Crystal  Symmetry  Theory  Result
monoclinic Si₂H₆ClF  P2₁, #4  r2SCAN+D4  crystallographic density D_x 1.29 g cm⁻³; energy relative to competing phases 23 meV/atom
TlBaInThTe5  Cmc21  r2SCAN+rVV10  E_f -1.13 eV per atom
orthorhombic WRu₈Pt  Amm2, #38  r2SCAN meta-GGA  compression modulus 333 GPa
triclinic CsLiHg₂Br₆  P1̄, #2  DD-RSH-CAM with spin-orbit coupling  theoretical energy gap 4.23 eV